Computed values

dehydrated amorphous SiO2 surface exposing strained silicon atoms and bearing 1.4 free OH groups per square nanometer, C atom (in C9H24N3Zr; bonded to 3 H and N; C-N 1.45 Å) of reacted Zr(NEtMe)4 (split into C9H24N3Zr (on O and Si) and C3H8N (on Si)), surface concentration Γ = 0.69 nm⁻²
functional: r2SCAN ΔSCF on r2SCAN+rVV10 geometries
remark: not checked against measurements; one small patch, and a learned potential made the glass; the surface is metastable, as it has a lower form; other products may be lower
C 1s core-level shift (CLS) vs. gas-phase Zr(NEtMe)4 C bonded to 3 H and N, mean of 4 alike atoms: -0.70 eV
initial-state part of the C 1s shift (relative to C bonded to 3 H and N in gaseous Zr(NEtMe)4, a mean over 4 such atoms): -0.02 eV
final-state (screening) part of the C 1s shift (relative to C bonded to 3 H and N in gaseous Zr(NEtMe)4, a mean over 4 such atoms): -0.68 eV